First-principles data

According to DFT-PBEsol, brookite TiO2 (Pbca) (+1% biaxial strain in the (001) plane) has an electron effective mass m* of 1.60 m₀. When unstrained TiO2 (anatase, I41/amd) is measured, the electron mass is 1 m_e (single crystal).